Simulation summary

| compound | symmetry | case | functional | result |
|---|---|---|---|---|
| wurtzite SiGe | - | (0001)-plane biaxial strain: +4.5%, cell clamped out of plane | Tersoff (force field) | energy relative to the unstrained structure 53.01 meV/atom; average in-plane stress (σ$_{xx}$ + σ$_{yy}$)/2 (tensile > 0) 8.032 GPa |
| rhombohedral GeSi$_{13}$ | R3m, no. 160 | (0001)-plane biaxial strain: +3.6%, cell clamped out of plane | GGA-PBEsol | avg. NN distance r$_{NN}$ 2.384 Å; shortest Ge nearest-neighbour distance 2.430 Å; largest Ge–ligand distance in the first coordination shell 2.439 Å |